Crystal  Space group  Theory  Computed band gap [eV]
AgCuGa2O4  P-6m2  hybrid DFT (HSE06)  1.7